At the r2SCAN meta-GGA level, Ir<sub>8</sub>Mn in I4/mmm, #139 shows a net magnetic moment of 0.13 μB/atom.